Computed values

Mg4PdAu2, (0001)-oriented film, about 15 Å thick (on the ordered crystal's own axes), with Al for the outermost Mg
functional: DFT-LDA
mean density of states in a window of roughly ±0.2 eV centred on EF: 0.306 states/eV per atom

VW3CN3 [P3m1, #156], neutral N interstitial, 32-atom cell
functional: r2SCAN meta-GGA
max. displacement of host atoms: 0.663 angstrom

Ba3Sr3S2Te2Se2 [P2/m]
functional: GLLB-SC
hole eff. mass (directional harmonic avg.): 0.544 m_e

(100) Sn5SSe4 surface [C2/m, #12], 12.1 Å film
functional: HSE06 hybrid DFT
remark: doubtful: the cells may differ in a second way, such as a distortion that only some of them made, so their differences needn't come from the stated change
ionization potential (IP): 5.1 eV

(001) Pb7Se6Te surface [C2/m, #12], 9.6 Å film
functional: r2SCAN meta-GGA
E_vac − E_CBM: 3.4 eV

CuAgB2F10 [P4, #75]
functional: HSEsol
remark: doubtful: the k-mesh, or the interpolation on it, may be too coarse
magnetization M: 0.1 Bohr magnetons per atom

Nb3Fe7CoAl [P3m1, #156], neutral vacant Fe site (next to 1 Co and 5 Fe), 36-atom cell, from the pure elements
functional: HSE06 hybrid DFT
remark: not the ground state; doubtful: it includes the strain energy of another functional's geometry
formation enthalpy: 2.1 eV

Ga3Al3P4As2 [P-4m2, #115], Sn dopant on a Ga site (next to 4 As), 1 in 12
functional: HSE06 hybrid DFT
remark: doubtful: it includes the strain energy of another functional's geometry
substitution energy E_sub: 2.0 eV